DFT results

With r2SCAN, we obtain for melt-quenched amorphous Ge–Sb–S (32 at.% Ge, 30 at.% Sb and 38 at.% S) (remark: a learned potential made the glass) a static relative permittivity ε_r of 23.0.
Calculations on melt-quenched amorphous hafnium titanium lanthanum oxide (Ti/(Hf+Ti+La) = 0.09, La/(Hf+Ti+La) = 0.05) with r2SCAN (remark: a learned potential made the glass) yield a static relative permittivity ε_r of 21.4.
With r2SCAN, we obtain for amorphous Zn67In20Ga13 oxide (remark: a learned potential made the glass) a static relative permittivity ε_r of 12.9.
With r2SCAN, we obtain for melt-quenched amorphous tantalum silicon hafnium oxide (Si/(Ta+Si+Hf) = 0.13, Hf/(Ta+Si+Hf) = 0.08) (remark: a learned potential made the glass) a static relative permittivity ε_r of 15.3.
With r2SCAN, we obtain for amorphous Si39Al28P28Ba5 oxide (remark: a learned potential made the glass) a static relative permittivity ε_r of 4.85.
Calculations on melt-quenched amorphous silicon gallium indium aluminum oxide (Ga/(Si+Ga+In+Al) = 0.28, In/(Si+Ga+In+Al) = 0.22, Al/(Si+Ga+In+Al) = 0.21) with r2SCAN (remark: a learned potential made the glass) yield a static relative permittivity ε_r of 9.71.
With r2SCAN, we obtain for amorphous Si64Al31Y5 oxynitride with 58% N (remark: a learned potential made the glass) a static relative permittivity ε_r of 9.07.
With r2SCAN, we obtain for melt-quenched amorphous Ge–Si–Se–S (25 at.% Ge, 8 at.% Si, 33 at.% Se and 34 at.% S) (remark: a learned potential made the glass) a static relative permittivity ε_r of 6.85.